Simulation summary

tetragonal ordered BaRhSn₀.₅Si₀.₅ (P4mm)
functional: r2SCAN+rVV10
bare Drude plasma energy: 2.34 eV
minimum principal-axis bare plasma energy ħω_p,min: 1.50 eV
first (lowest) plasmon energy: 10.27 eV
localised surface plasmon Q factor (−ε_1/ε_2) for 633 nm light: 0.01
solar absorptance of an opaque sample: 53 %
VLT (10 nm film): 41 %